Simulation summary

indium zinc oxide (amorphous, 2 In per 1 Zn), In atom (with a share of the trapped electrons; neighbours O at 2.05, 2.08 and 2.14 Å; nearest metal In at 2.78 Å; 5.04 Å from the defect) at interstitial H (charge -1; as a hydroxyl; nearest metals Zn at 2.4 Å, In at 2.5 Å, Zn at 2.8 Å, Zn at 2.8 Å and Zn at 2.9 Å) by r2SCAN (remark: a learned potential made the glass; it may ionize in a larger cell; metals trap two of the electrons, and in HSE06 such forms are almost never as stable as charge +1; includes a lasting rearrangement of the glass) => gain of s electrons in the atom's sphere (relative to the same atom without the defect) 0.06
indium gallium oxide (amorphous, 1 In per 2 Ga), In atom (with a share of the trapped electrons; neighbours O at 2.11, 2.32, 2.35, 2.39 and 2.44 Å; nearest metal In at 2.86 Å; 2.84 Å from the defect) at interstitial H (charge -1; as a hydroxyl; nearest metals Ga at 2.5 Å, Ga at 2.5 Å, Ga at 2.5 Å, Ga at 2.6 Å and In at 2.8 Å) by r2SCAN (remark: a learned potential made the glass; metals trap two of the electrons, and in HSE06 such forms are almost never as stable as charge +1; includes a lasting rearrangement of the glass) => gain of s electrons in the atom's sphere (relative to the same atom without the defect) 0.11
Ga2O3 with an amorphous structure, Ga atom (with a share of the trapped electrons; neighbours O at 1.88, 1.92 and 2.06 Å; nearest metal Ga at 2.54 Å; 1.38 Å from the defect) at an O vacancy holding one H (charge -1; as H on metal; the missing O was bonded to 3 Ga; nearest metals Ga at 1.4 Å, Ga at 1.5 Å, Ga at 2.6 Å, Ga at 2.8 Å and Ga at 3.4 Å) by r2SCAN (remark: a learned potential made the glass; the structure isn't a minimum in HSE06; metals trap two of the electrons) => gain of s electrons in the atom's sphere (relative to the same atom without the defect) 0.12
a-InGaZnO (In:Ga:Zn = 5:1:3), In atom (with a share of the trapped electrons; neighbours O at 2.07, 2.20, 2.30 and 2.44 Å; nearest metal In at 2.90 Å; 1.64 Å from the defect) at an O vacancy with one H 2.5 Å away (charge -1; as H on metal; the missing O was bonded to 3 In and 1 Zn; the metals nearest to the vacant site are In at 1.6 Å, In at 1.8 Å, Zn at 2.7 Å, In at 2.7 Å and In at 3.3 Å) by r2SCAN (remark: a learned potential made the glass; metals trap two of the electrons, and in HSE06 such forms are almost never as stable as charge +1) => gain of s electrons in the atom's sphere (relative to the same atom without the defect) 0.11
indium zinc oxide (amorphous, 1 In per 3 Zn), Zn atom (with a share of the trapped electrons; neighbours O at 1.93, 1.95 and 2.08 Å; nearest metal Zn at 2.44 Å; 1.69 Å from the defect) at an O vacancy with one H 3.7 Å away (charge -1; as H on metal; the missing O was bonded to 4 Zn; the metals nearest to the vacant site are Zn at 1.3 Å, Zn at 1.7 Å, Zn at 1.7 Å, Zn at 2.8 Å and In at 3.3 Å) by r2SCAN (remark: a learned potential made the glass; it may ionize in a larger cell; metals trap two of the electrons, and in HSE06 such forms are almost never as stable as charge +1; includes a lasting rearrangement of the glass) => gain of s electrons in the atom's sphere (relative to the same atom without the defect) 0.08
indium zinc oxide (amorphous, 1 In per 5 Zn), In atom (with a share of the trapped electrons; neighbours O at 2.15, 2.20, 2.22 and 2.28 Å; nearest metal Zn at 2.74 Å; 2.74 Å from the defect) at an O vacancy holding one H (charge -1; as H on metal; the missing O was bonded to 1 In and 3 Zn; nearest metals Zn at 1.8 Å, Zn at 2.0 Å, Zn at 2.2 Å, In at 2.7 Å and Zn at 3.0 Å) by r2SCAN (remark: a learned potential made the glass; it may ionize in a larger cell; metals trap two of the electrons, and in HSE06 such forms are almost never as stable as charge +1; includes a lasting rearrangement of the glass) => gain of s electrons in the atom's sphere (relative to the same atom without the defect) 0.12
indium gallium oxide (amorphous, 1 In per 1 Ga), Ga atom (with a share of the trapped electrons; neighbours O at 1.85 and 1.88 Å; H at 1.60 Å; nearest metal In at 2.57 Å; 1.27 Å from the defect) at an O vacancy with one H 2.4 Å away (charge -1; as H on metal; the missing O was bonded to 1 In and 2 Ga; the metals nearest to the vacant site are Ga at 1.3 Å, In at 1.9 Å, Ga at 2.2 Å, Ga at 3.6 Å and In at 3.6 Å) by r2SCAN (remark: a learned potential made the glass; metals trap two of the electrons, and in HSE06 such forms are almost never as stable as charge +1) => gain of s electrons in the atom's sphere (relative to the same atom without the defect) 0.12
a-InGaZnO (In:Ga:Zn = 1:3:2), In atom (with a share of the trapped electrons; neighbours O at 2.20, 2.23, 2.25 and 2.27 Å; nearest metal Ga at 2.69 Å; 4.38 Å from the defect) at interstitial H (charge -1; as a hydroxyl; nearest metals Ga at 2.4 Å, Ga at 2.7 Å, Ga at 2.7 Å, Zn at 2.7 Å and Zn at 2.7 Å) by r2SCAN (remark: a learned potential made the glass; metals trap two of the electrons, and in HSE06 such forms are almost never as stable as charge +1; includes a lasting rearrangement of the glass) => gain of s electrons in the atom's sphere (relative to the same atom without the defect) 0.09